First-principles data

SiPtO4 (P2/m) was studied in GGA-PBEsol, where its theoretical density equals 8.512 g/cm^3, its mean nearest-neighbour distance equals 1.822 Å, its unit-cell parameter a equals 4.350 Å, its unit-cell parameter b equals 2.912 Å, its c lattice constant equals 4.423 Å and its β angle of the conventional unit cell equals 90.27 degrees. PdAu (P3m1) was studied in rev-vdW-DF2, where its electronic density of states near the Fermi level (within about 0.2 eV) equals 1.068 states/eV per atom and its mean magnitude of the group velocity on the Fermi surface equals 3.216 10⁵ m/s. Li₂Si (R-3m) was studied in HISS, where its calculated band gap E_g equals 0.00 eV. Within PET-OMAD-S (machine-learned potential), ordered W₀.₇₅Mo₀.₂₅N (P-6m2) (remark: without LO-TO splitting) is found to have a highest phonon wavenumber at q = 0 (without LO–TO splitting) of 538 cm⁻¹. B₂PAs (P-4m2) (at 16 GPa) was studied in HSE06 hybrid DFT, where its average volume per atom equals 11.5 A^3/atom. NiPdTe₄ (P2/m) (+2.25% shear strain between [001] and [010]) was studied in r²SCAN+D3(BJ) (remark: without LO-TO splitting), where its highest phonon wavenumber at q = 0 (without LO–TO splitting) equals 219 cm⁻¹. Au₈FeMnSc₂ (I4/mmm) was studied in v2-sregTM, where its net magnetization equals 0.61 μB per atom. Si2GeSn (Fmm2) (at 3 GPa) was studied in r2SCAN meta-GGA, where its longest Sn bond length in the first coordination shell equals 2.592 Å and its relative volume change equals -4.022 %.